Relaxed structures from a DFT study of these cases:
- an O vacancy with added 2 H near the interface of Al2O3 on Ge(001)
- an O vacancy near the interface of Al2O3 on Ge(001)

They can include metastable forms and reference structures, such as a clean host or a free molecule. Learned potentials proposed many of the starting structures, and made any amorphous part.

A periodic cell (Al52Ge96H6O89, charge +1, net moment 1 μB), relaxed in r2SCAN:
243
Lattice="11.3521 0 0 0 11.3521 0 0.9681 0.4424 29.8057" pbc="T T T"
O 8.513 8.736 0.078
Ge 5.022 10.557 0.404
Ge 2.06 1.947 0.497
Ge 4.4 4.218 0.465
Ge 7.475 1.402 0.691
Ge 10.581 4.86 0.711
Ge 1.063 6.518 0.808
Ge 7.453 7.428 0.833
Ge 9.873 9.695 0.877
Ge 3.348 0.297 1.865
Ge 5.967 2.915 1.901
Ge 0.281 3.008 1.884
Ge 3.071 5.715 1.938
Ge 5.817 8.781 1.965
Ge 8.841 5.829 2.088
Ge 0.229 8.446 2.064
Ge 8.758 0.037 2.188
Ge 1.749 10.093 3.193
Ge 4.456 7.228 3.312
Ge 10.275 1.527 3.362
Ge 1.748 4.273 3.434
Ge 7.331 4.383 3.352
Ge 4.626 1.57 3.477
Ge 7.322 9.972 3.529
Ge 10.177 7.203 3.61
Ge 0.352 0.101 4.739
Ge 3.069 8.65 4.737
Ge 8.791 2.941 4.756
Ge 0.305 5.71 4.845
Ge 5.92 5.823 4.755
Ge 5.968 0.102 4.888
Ge 3.145 2.912 4.875
Ge 8.756 8.616 4.955
Ge 1.72 1.474 6.244
Ge 7.407 1.531 6.25
Ge 10.207 4.318 6.225
Ge 4.543 4.39 6.224
Ge 1.688 7.204 6.213
Ge 4.505 10.016 6.21
Ge 10.244 10.075 6.221
Ge 7.328 7.168 6.275
Ge 0.273 2.898 7.628
Ge 5.955 2.951 7.636
Ge 8.785 5.739 7.628
Ge 3.115 5.786 7.638
Ge 0.259 8.606 7.633
Ge 5.911 8.613 7.647
Ge 8.827 0.115 7.663
Ge 3.124 11.411 7.65
Ge 1.698 4.321 9.044
Ge 1.697 10.005 9.039
Ge 7.361 10.029 9.049
Ge 4.538 1.494 9.054
Ge 10.229 1.524 9.09
Ge 7.379 4.35 9.053
Ge 4.517 7.195 9.065
Ge 10.192 7.16 9.053
Ge 5.961 5.78 10.44
Ge 11.677 11.445 10.445
Ge 3.095 2.878 10.483
Ge 8.778 2.94 10.465
Ge 11.625 5.727 10.461
Ge 3.072 8.579 10.459
Ge 8.744 8.563 10.458
Ge 5.972 11.463 10.492
Ge 4.558 4.337 11.811
Ge 4.49 10.007 11.832
Ge 10.217 10.018 11.754
Ge 7.385 1.57 11.925
Ge 10.201 4.313 11.901
Ge 1.679 7.15 11.891
Ge 7.327 7.154 11.94
Ge 1.692 1.456 11.971
Ge 3.145 5.689 13.239
Ge 11.553 8.6 13.206
Ge 8.887 11.443 13.18
Ge 5.95 3.039 13.338
Ge 8.777 5.71 13.335
Ge 5.838 8.595 13.286
Ge 11.533 2.829 13.367
Ge 3.156 11.365 13.362
Ge 7.321 10.139 14.464
Ge 1.706 4.283 14.635
Ge 4.623 1.506 14.709
Ge 10.122 7.274 14.681
Ge 1.607 9.901 14.696
Ge 4.497 7.066 14.761
Ge 10.232 1.294 14.885
Ge 7.493 4.277 14.914
Ge 6.513 0.574 15.87
Ge 2.78 2.493 15.924
Ge 11.68 5.852 15.852
H 1.635 1.234 16.038
Ge 2.744 8.227 16.041
Ge 8.554 8.741 15.956
Ge 8.37 2.256 16.139
Ge 6.368 6.146 16.124
Ge 11.847 11.318 16.381
O 7.262 7.653 16.703
O 1.423 7.035 16.845
H 10.992 5.138 17.03
H 6.171 11.297 17.199
O 3.482 9.1 17.337
O 9.084 9.698 17.314
O 6.091 3.244 17.625
O 2.858 2.641 17.663
O 6.033 6.053 17.923
O 8.732 2.354 17.955
O 11.841 10.787 18.043
O 6.18 9.512 18.535
Al 1.1 6.731 18.629
Al 6.599 7.712 18.627
H 5.037 1.237 18.741
Al 5.655 4.519 18.685
Al 4.425 9.159 18.744
Al 7.083 2.417 18.85
Al 1.78 3.277 18.814
O 1.887 5.126 18.843
Al 8.774 9.493 19.015
O 11.391 3.125 19.058
O 5.884 1.09 19.176
O 10.81 6.229 19.346
O 1.532 8.241 19.327
O 8.217 7.8 19.353
Al 11.954 9.709 19.426
Al 9.849 2.226 19.566
O 4.953 7.721 19.617
O 10.318 9.124 19.822
O 4.466 4.736 19.898
O 4.255 10.481 19.885
O 6.81 3.906 20
O 7.924 10.65 20
Al 6.128 10.829 19.975
O 8.105 1.841 20.207
Al 11.098 4.624 20.156
O 2.518 3.101 20.395
Al 2.795 4.955 20.44
Al 9.861 7.449 20.367
O 10.267 0.764 20.605
O 9.656 3.774 20.667
O 1.375 10.726 20.75
O 3.024 6.544 21.232
Al 3.09 10.539 21.19
Al 5.647 4.44 21.332
O 1.036 5.025 21.292
Al 8.453 0.365 21.372
Al 8.168 3.197 21.433
Al 4.547 7.544 21.358
Al 11.607 0.465 21.693
O 5.674 6.165 21.721
O 8.792 6.96 21.785
O 11.172 7.398 21.763
O 6.283 11.414 21.79
Al 2.723 2.408 22.003
Al 1.411 6.643 21.982
O 3.534 9.032 22.045
O 3.466 0.703 22.073
O 6.289 8.523 22.07
O 4.567 3.309 22.159
Al 7.104 6.979 22.313
O 0.966 1.912 22.379
O 7.207 4.264 22.439
O 8.584 1.78 22.51
O 8.511 10.382 22.697
Al 5.013 0.63 22.974
Al 10.019 7.103 23.09
Al 6.796 9.859 23.114
O 11.275 10.904 23.182
O 2.577 3.26 23.601
O 1.705 6.719 23.645
Al 3.887 9.124 23.8
O 5.17 10.419 23.819
Al 4.304 3.451 23.924
O 7.448 6.463 23.974
Al 9.765 10.276 24.016
Al 0.87 2.695 24.115
Al 8.815 1.877 24.223
Al 7.12 4.61 24.193
O 10.366 5.785 24.247
O 9.976 8.467 24.19
O 4.891 1.805 24.297
O 4.481 7.623 24.343
O 10.267 2.893 24.414
O 7.365 2.796 24.65
O 5.307 4.807 24.564
Al 1.05 10.927 24.597
O 2.603 10.044 24.655
Al 12.106 5.927 24.764
O 7.151 9.127 24.838
O 9.014 11.63 24.983
O 1.298 1.241 25.105
O 0.823 4.241 25.219
Al 9.933 4.388 25.422
Al 4.893 6.383 25.45
Al 7.662 7.486 25.402
O 11.193 10.075 25.588
O 8.158 4.738 25.744
Al 10.714 8.265 25.967
Al 5.184 1.458 26.056
O 12.001 6.982 26.174
O 6.588 11.736 26.194
Al 6.442 9.981 26.291
Al 7.293 3.259 26.411
O 9.056 7.645 26.44
Al 3.247 10.155 26.392
O 3.725 0.585 26.463
O 6.338 6.906 26.471
O 2.757 3.106 26.648
O 3.758 5.892 26.71
Al 8.395 11.71 26.747
Al 2.134 1.447 26.817
O 5.615 2.992 26.819
O 4.888 9.595 26.934
O 8.47 2.162 27.034
Al 0.907 3.838 26.999
O 2.766 8.502 26.96
O 10.441 4.038 27.079
O 1.692 10.96 27.235
Al 2.138 6.833 27.283
O 7.937 9.971 27.328
O 11.946 2.174 27.546
Al 11.264 10.583 27.456
Al 3.483 4.346 27.603
O 9.993 11.759 27.569
O 10.723 8.918 27.675
Al 10.14 2.277 27.814
O 1.787 5.088 27.881
Al 8.991 8.675 27.981
Al 6.397 6.818 28.281
Al 3.875 8.598 28.445
O 6.231 5.171 28.844
O 2.636 1.344 28.949
O 7.997 7.448 28.901
H 5.56 10.51 28.854
O 2.536 7.333 28.977
Al 2.132 11.028 29.008
H 10.958 5.05 29.144
O 5.245 7.778 29.07
O 11.767 10.805 29.319
O 3.96 3.757 29.351
O 9.651 2.581 29.493
O 3.306 9.916 29.453
O 7.327 0.728 29.65

A periodic cell (Al52Ge96H6O89, charge +2), relaxed in r2SCAN:
243
Lattice="11.3521 0 0 0 11.3521 0 0.9681 0.4424 29.8057" pbc="T T T"
O 8.525 8.72 0.077
Ge 5.03 10.548 0.416
Ge 2.059 1.946 0.501
Ge 4.4 4.212 0.472
Ge 7.477 1.395 0.693
Ge 10.586 4.848 0.723
Ge 1.067 6.509 0.813
Ge 7.458 7.417 0.836
Ge 9.879 9.686 0.879
Ge 3.349 0.288 1.866
Ge 5.968 2.903 1.907
Ge 0.286 2.998 1.899
Ge 3.074 5.705 1.948
Ge 5.826 8.769 1.974
Ge 8.843 5.817 2.094
Ge 0.235 8.436 2.07
Ge 8.762 11.379 2.191
Ge 1.757 10.081 3.2
Ge 4.466 7.214 3.322
Ge 10.284 1.511 3.372
Ge 1.754 4.26 3.446
Ge 7.337 4.368 3.357
Ge 4.628 1.555 3.483
Ge 7.33 9.959 3.537
Ge 10.182 7.19 3.614
Ge 3.076 8.635 4.745
Ge 0.359 0.082 4.754
Ge 8.797 2.924 4.762
Ge 5.928 5.805 4.765
Ge 5.973 0.086 4.893
Ge 3.151 2.893 4.886
Ge 0.309 5.696 4.852
Ge 8.763 8.598 4.962
Ge 10.215 4.299 6.232
Ge 4.553 4.369 6.233
Ge 1.697 7.185 6.217
Ge 4.515 9.997 6.219
Ge 10.251 10.052 6.233
Ge 1.731 1.452 6.263
Ge 7.415 1.512 6.253
Ge 7.34 7.145 6.286
Ge 0.276 2.876 7.639
Ge 5.966 2.93 7.644
Ge 8.794 5.712 7.643
Ge 3.123 5.766 7.641
Ge 0.268 8.579 7.641
Ge 5.922 8.591 7.654
Ge 3.138 11.387 7.67
Ge 8.833 11.445 7.668
Ge 1.71 4.297 9.048
Ge 1.704 9.972 9.05
Ge 4.561 1.473 9.07
Ge 10.232 1.497 9.098
Ge 7.386 4.319 9.07
Ge 10.205 7.133 9.066
Ge 4.531 7.165 9.067
Ge 7.373 10.005 9.056
Ge 3.112 2.861 10.489
Ge 8.777 2.898 10.486
Ge 11.638 5.693 10.476
Ge 5.968 5.752 10.454
Ge 3.091 8.545 10.462
Ge 8.753 8.538 10.465
Ge 5.996 11.438 10.511
Ge 11.679 11.413 10.451
Ge 4.576 4.302 11.836
Ge 4.509 9.972 11.83
Ge 10.219 9.993 11.769
Ge 10.2 4.282 11.908
Ge 1.71 7.107 11.895
Ge 7.336 7.131 11.946
Ge 1.707 1.427 11.96
Ge 7.403 1.525 11.97
Ge 11.573 8.561 13.179
Ge 8.885 11.375 13.245
Ge 3.168 5.654 13.272
Ge 8.777 5.681 13.342
Ge 5.872 8.594 13.298
Ge 3.189 11.351 13.347
Ge 11.549 2.795 13.354
Ge 5.947 2.981 13.369
Ge 1.717 4.219 14.646
Ge 1.669 9.843 14.646
Ge 7.265 10.157 14.563
Ge 10.168 7.236 14.657
Ge 4.703 1.378 14.759
Ge 4.532 7.065 14.767
Ge 10.214 1.323 14.9
Ge 7.519 4.199 14.904
H 1.669 1.187 15.947
Ge 2.849 2.446 15.941
Ge 11.692 5.803 15.856
Ge 8.594 8.685 15.93
Ge 6.394 6.06 16.054
Ge 2.753 8.199 16.063
Ge 6.428 0.449 16.225
Ge 8.299 2.169 16.162
Ge 11.816 11.258 16.239
O 7.448 7.438 16.685
O 1.42 7.019 16.831
H 10.992 5.126 17.049
O 9.005 9.678 17.324
H 6.325 9.901 17.312
O 3.335 9.117 17.416
O 6.072 3.27 17.598
O 2.817 2.574 17.68
O 5.937 6.04 17.847
O 11.837 10.863 17.937
O 8.728 2.382 17.975
O 6.093 9.296 18.053
Al 6.646 7.584 18.519
Al 1.064 6.74 18.611
H 4.965 1.388 18.713
Al 5.614 4.528 18.667
Al 4.42 9.145 18.713
Al 7.077 2.48 18.841
Al 1.762 3.29 18.811
O 1.875 5.14 18.819
Al 8.71 9.522 19.031
O 11.377 3.138 19.062
O 5.762 1.267 19.244
O 10.779 6.246 19.341
O 1.44 8.27 19.296
Al 11.916 9.773 19.348
O 8.18 7.831 19.355
Al 9.825 2.239 19.548
O 5.096 7.819 19.631
O 10.273 9.202 19.812
O 4.45 4.764 19.895
O 4.352 10.474 19.883
O 6.801 3.96 19.963
O 7.715 10.643 19.975
O 8.054 1.843 20.223
Al 11.078 4.641 20.155
Al 6.017 11.153 20.202
O 2.509 3.134 20.388
Al 2.779 4.992 20.424
Al 9.868 7.494 20.363
O 10.227 0.738 20.569
O 9.645 3.769 20.665
O 1.384 10.772 20.675
O 3.03 6.609 21.174
Al 3.088 10.561 21.166
Al 5.646 4.455 21.323
O 1.034 5.078 21.265
Al 8.444 0.372 21.382
Al 4.586 7.582 21.358
Al 8.181 3.19 21.461
Al 11.593 0.477 21.664
O 5.686 6.185 21.706
O 11.171 7.451 21.747
O 8.794 6.99 21.771
O 6.277 11.602 21.892
Al 2.712 2.435 21.99
Al 1.417 6.7 21.951
O 3.537 9.066 22.025
O 3.472 0.718 22.055
O 6.276 8.547 22.118
O 4.558 3.333 22.164
Al 7.11 7.002 22.311
O 0.954 1.923 22.351
O 7.198 4.263 22.428
O 8.64 1.781 22.513
O 8.485 10.383 22.686
Al 4.968 0.671 23.059
Al 10.022 7.124 23.079
Al 6.796 9.84 23.203
O 11.275 10.909 23.153
O 2.553 3.285 23.581
O 1.71 6.741 23.615
Al 3.872 9.134 23.797
O 5.159 10.431 23.825
Al 4.275 3.487 23.932
O 7.45 6.474 23.966
Al 9.77 10.287 24.01
Al 0.856 2.709 24.108
Al 8.816 1.888 24.237
Al 7.11 4.619 24.185
O 10.374 5.8 24.222
O 9.962 8.481 24.181
O 4.842 1.847 24.349
O 4.471 7.633 24.333
O 10.268 2.907 24.413
O 7.355 2.804 24.636
O 5.299 4.828 24.561
Al 1.044 10.942 24.587
Al 12.116 5.945 24.741
O 2.598 10.059 24.651
O 7.144 9.126 24.876
O 8.999 11.629 24.973
O 1.299 1.255 25.087
O 0.819 4.261 25.21
Al 9.939 4.41 25.414
Al 7.663 7.472 25.416
Al 4.883 6.401 25.455
O 11.181 10.09 25.568
O 8.158 4.75 25.725
Al 10.711 8.275 25.961
Al 5.175 1.478 26.1
O 6.578 0.389 26.205
O 12.002 6.995 26.153
Al 6.438 9.985 26.335
Al 7.297 3.274 26.404
O 9.06 7.646 26.441
Al 3.235 10.163 26.401
O 3.719 0.59 26.481
O 6.332 6.906 26.476
O 2.762 3.12 26.64
O 3.747 5.904 26.708
Al 8.393 11.715 26.748
Al 2.13 1.462 26.818
O 5.63 3.009 26.841
O 4.874 9.595 26.939
O 8.48 2.171 27
Al 0.899 3.855 26.991
O 2.75 8.513 26.963
O 10.436 4.056 27.072
O 1.68 10.973 27.227
Al 2.127 6.844 27.284
O 7.942 9.977 27.343
O 11.94 2.189 27.528
Al 11.259 10.593 27.455
O 9.992 0.418 27.561
Al 3.472 4.361 27.612
O 10.725 8.928 27.663
Al 10.137 2.289 27.806
O 1.777 5.1 27.878
Al 8.997 8.675 27.989
Al 6.392 6.82 28.291
Al 3.863 8.602 28.451
O 2.62 1.356 28.946
O 6.227 5.174 28.854
O 7.995 7.448 28.901
H 5.562 10.494 28.87
O 2.531 7.335 28.98
Al 2.123 11.039 29.006
O 5.239 7.785 29.07
H 10.965 5.032 29.156
O 11.759 10.807 29.317
O 3.952 3.763 29.355
O 3.296 9.927 29.448
O 9.638 2.582 29.482
O 7.331 0.718 29.652

A periodic cell (Al52Ge96H6O89, charge +1, net moment 1 μB), relaxed in r2SCAN:
243
Lattice="11.3521 0 0 0 11.3521 0 0.9681 0.4424 29.8057" pbc="T T T"
O 8.516 8.74 0.074
Ge 5.023 10.567 0.417
Ge 2.057 1.947 0.5
Ge 4.398 4.221 0.468
Ge 7.476 1.411 0.697
Ge 10.584 4.873 0.726
Ge 1.067 6.531 0.813
Ge 7.455 7.437 0.837
Ge 9.873 9.702 0.877
Ge 3.351 0.313 1.878
Ge 5.973 2.93 1.909
Ge 0.289 3.021 1.896
Ge 3.077 5.732 1.94
Ge 5.826 8.796 1.975
Ge 8.845 5.848 2.101
Ge 0.235 8.463 2.069
Ge 8.767 0.053 2.192
Ge 1.752 10.114 3.205
Ge 4.462 7.246 3.321
Ge 10.282 1.546 3.374
Ge 1.756 4.295 3.442
Ge 7.335 4.403 3.363
Ge 4.631 1.593 3.487
Ge 7.33 9.993 3.538
Ge 10.184 7.226 3.619
Ge 3.078 8.675 4.747
Ge 0.36 0.126 4.759
Ge 8.8 2.966 4.768
Ge 5.928 5.848 4.769
Ge 5.979 0.129 4.896
Ge 3.158 2.945 4.887
Ge 0.316 5.737 4.852
Ge 8.768 8.644 4.966
Ge 10.219 4.35 6.234
Ge 4.552 4.424 6.246
Ge 1.695 7.235 6.223
Ge 4.515 10.047 6.22
Ge 10.249 10.104 6.242
Ge 1.735 1.509 6.257
Ge 7.415 1.56 6.261
Ge 7.339 7.198 6.286
Ge 0.287 2.935 7.64
Ge 8.8 5.774 7.64
Ge 0.273 8.638 7.649
Ge 8.835 0.151 7.682
Ge 5.972 2.986 7.653
Ge 3.126 5.833 7.657
Ge 5.928 8.652 7.658
Ge 3.143 11.451 7.663
Ge 1.706 10.054 9.046
Ge 4.561 1.531 9.078
Ge 10.241 1.566 9.1
Ge 1.712 4.36 9.057
Ge 7.395 4.389 9.067
Ge 10.203 7.198 9.072
Ge 4.529 7.253 9.083
Ge 7.37 10.067 9.074
Ge 5.973 5.827 10.44
Ge 3.115 2.921 10.497
Ge 8.804 2.988 10.486
Ge 11.639 5.763 10.48
Ge 8.763 8.611 10.48
Ge 3.098 8.664 10.478
Ge 5.991 11.505 10.535
Ge 11.687 11.49 10.457
Ge 4.584 4.386 11.815
Ge 10.236 10.069 11.783
Ge 10.226 4.349 11.937
Ge 1.702 7.216 11.868
Ge 7.334 7.199 11.942
Ge 4.488 10.09 11.904
Ge 1.701 1.503 11.98
Ge 7.432 1.605 11.955
Ge 3.134 5.739 13.204
Ge 11.597 8.657 13.207
Ge 8.938 11.495 13.25
Ge 5.971 3.066 13.334
Ge 8.795 5.765 13.338
Ge 5.85 8.643 13.302
Ge 11.585 2.875 13.402
Ge 3.153 11.49 13.448
Ge 7.301 10.214 14.484
Ge 1.79 4.29 14.64
Ge 4.497 7.1 14.741
Ge 10.141 7.332 14.666
Ge 4.529 1.721 14.798
Ge 1.595 9.978 14.75
Ge 7.521 4.311 14.899
Ge 10.309 1.341 14.979
Ge 6.453 0.677 15.848
Ge 11.706 5.871 15.783
Ge 8.527 8.763 15.942
Ge 2.746 8.255 16.029
Ge 6.359 6.158 16.089
Ge 8.373 2.285 16.153
Ge 3.6 3.56 16.191
Ge 11.205 10.722 16.366
O 7.259 7.665 16.703
O 1.437 7.038 16.82
H 10.997 5.172 16.966
H 2.057 1.563 17.078
H 6.189 11.387 17.195
O 3.483 9.106 17.344
O 9.088 9.685 17.347
O 2.384 2.401 17.424
O 6.08 3.146 17.637
O 6.08 6.014 17.9
O 8.706 2.319 17.992
O 11.824 10.793 18.021
O 6.207 9.487 18.549
Al 5.645 4.483 18.627
Al 1.078 6.681 18.58
Al 6.61 7.672 18.607
H 5.048 1.142 18.742
Al 4.451 9.139 18.727
Al 1.654 3.221 18.791
O 1.87 5.043 18.761
Al 7.064 2.368 18.883
Al 8.746 9.459 19.049
O 11.302 3.103 19.078
O 5.871 1.043 19.229
O 10.794 6.183 19.335
O 1.483 8.192 19.297
O 8.217 7.759 19.354
Al 11.937 9.679 19.403
Al 9.792 2.192 19.589
O 4.954 7.684 19.584
O 4.453 4.699 19.841
O 10.305 9.095 19.831
O 4.258 10.435 19.893
O 6.789 3.881 19.979
O 7.918 10.616 20.039
Al 6.127 10.78 20.009
O 8.069 1.804 20.249
Al 11.035 4.594 20.173
O 2.517 3.015 20.297
Al 2.784 4.898 20.365
Al 9.855 7.411 20.36
O 10.241 0.732 20.613
O 9.612 3.748 20.713
O 1.365 10.696 20.725
O 1.045 4.954 21.237
O 3.004 6.495 21.163
Al 3.077 10.499 21.182
Al 5.624 4.419 21.293
Al 4.521 7.505 21.317
Al 8.443 0.331 21.405
Al 8.138 3.156 21.47
Al 11.595 0.432 21.68
O 5.657 6.142 21.694
O 8.777 6.936 21.783
O 11.165 7.324 21.751
O 6.273 11.377 21.816
Al 1.409 6.573 21.949
Al 2.707 2.382 21.96
O 3.512 8.983 22.033
O 3.452 0.67 22.059
O 4.512 3.31 22.116
O 6.278 8.505 22.06
O 0.952 1.89 22.344
Al 7.083 6.958 22.303
O 7.154 4.225 22.439
O 8.572 1.744 22.537
O 8.503 10.348 22.716
Al 4.988 0.589 22.98
Al 10.008 7.072 23.084
Al 6.781 9.83 23.122
O 11.27 10.878 23.173
O 2.554 3.23 23.569
O 1.72 6.641 23.608
Al 3.868 9.082 23.791
O 5.144 10.381 23.823
Al 4.277 3.436 23.892
O 7.427 6.437 23.965
Al 9.765 10.25 24.023
Al 0.858 2.672 24.098
Al 8.807 1.853 24.247
Al 7.095 4.584 24.193
O 10.362 5.759 24.241
O 9.983 8.438 24.181
O 4.882 1.795 24.273
O 4.467 7.59 24.344
O 10.259 2.872 24.411
O 5.281 4.78 24.556
O 2.589 10.013 24.645
Al 1.043 10.904 24.59
O 7.356 2.777 24.656
Al 12.107 5.899 24.75
O 7.137 9.099 24.841
O 9.014 11.603 24.992
O 1.292 1.22 25.086
O 0.82 4.215 25.209
Al 9.923 4.369 25.417
Al 7.65 7.456 25.4
Al 4.882 6.355 25.453
O 11.183 10.057 25.581
O 8.147 4.723 25.739
Al 5.181 1.446 26.04
Al 10.71 8.242 25.961
O 12.005 6.967 26.15
O 6.582 11.716 26.181
Al 6.434 9.962 26.291
O 3.719 0.571 26.44
Al 7.288 3.244 26.416
O 9.048 7.63 26.433
Al 3.241 10.139 26.383
O 6.33 6.88 26.471
O 2.752 3.093 26.643
O 3.75 5.875 26.715
Al 2.129 1.433 26.8
O 5.613 2.971 26.818
Al 8.389 11.688 26.751
O 4.88 9.582 26.935
O 8.471 2.142 27.021
Al 0.899 3.821 26.99
O 2.759 8.487 26.953
O 10.434 4.023 27.072
O 1.69 10.949 27.226
Al 2.132 6.819 27.281
O 7.929 9.954 27.328
O 11.939 2.154 27.529
Al 11.262 10.565 27.457
Al 3.468 4.333 27.608
O 9.987 11.738 27.573
O 10.722 8.897 27.668
Al 10.137 2.26 27.81
O 1.772 5.074 27.874
Al 8.989 8.662 27.979
Al 6.398 6.807 28.283
Al 3.872 8.588 28.438
O 6.236 5.16 28.846
O 7.996 7.444 28.905
H 5.553 10.518 28.87
O 2.633 1.341 28.951
O 2.533 7.323 28.973
Al 2.133 11.024 29.003
O 5.242 7.768 29.064
H 10.963 5.062 29.158
O 11.768 10.794 29.311
O 3.954 3.759 29.353
O 3.303 9.908 29.443
O 9.647 2.578 29.483
O 7.326 0.737 29.657
